Simulation summary

With PBE, we obtain for an iridium-for-cobalt substitution (next to 2 Co, 5 Cu and 5 Ni) in Cu2NiCo (Cm, #8) (substituted fraction x = 1/6) (remark: doubtful) a net magnetic moment of the simulation cell (spin only) of 11.56 Bohr magnetons.
Calculations on a neutral nitrogen vacancy in Ge3N4 (I-43d, #220) (28-atom host supercell) with PBEsol (remark: doubtful) yield a net magnetic moment of the simulation cell (spin only) of 0.097 Bohr magnetons and a maximum spin magnetic moment on a single atom of 0.004 Bohr magnetons.
Calculations on a neutral cobalt vacancy in Al2CoO4 spinel (28-atom host supercell) with PBEsol yield a net magnetic moment of the simulation cell (spin only) of 3.004 Bohr magnetons and a maximum spin magnetic moment on a single atom of 2.799 Bohr magnetons.
With PBEsol, we obtain for Pb substituting for Al (site 2 of 2) in ScInAl4N6 (Cm) (1 in 12) a net magnetic moment of the simulation cell (spin only) of 0.926 Bohr magnetons and a maximum spin magnetic moment on a single atom of 0.139 Bohr magnetons.